DFT results

water molecule added to amorphous gallium–zinc oxide (Ga:Zn = 1:1), either intact or as two hydroxyl groups, mean over sites beside voids by DD-PBE0 (remark: a learned potential made the glass; not checked against measurements, and a related check on crystals missed) → energy difference ΔE (two hydroxyls minus intact molecule) -0.37 eV
water molecule added to amorphous indium–gallium oxide (In:Ga = 1:5), either intact or as two hydroxyl groups, at a site beside a void where it rests at charge 0 as two hydroxyls, with O bonded to Ga at 1.92 Å, In at 2.15 Å, and O bonded to Ga at 1.95 Å, In at 2.18 Å by HSE06 (relaxed in HSE06) (remark: a learned potential made the glass; not checked against measurements, and a related check on crystals missed; one site in one model; includes a lasting rearrangement of the glass) → energy difference ΔE (two hydroxyls minus intact molecule) -0.23 eV
incorporated water (one molecule, as H2O or two hydroxyls) in amorphous In-Ga-Zn-O with [In]:[Ga]:[Zn] = 2:1:2, at a site beside a void where it rests at charge 0 as two hydroxyls, with O bonded to Ga at 1.85 Å, Zn at 1.97 Å, and O bonded to Zn at 2.01 Å, In at 2.13 Å by HSE06 hybrid DFT (remark: a learned potential made the glass; not checked against measurements, and a related check on crystals missed; one site in one model) → energy difference ΔE (two hydroxyls minus intact molecule) -0.45 eV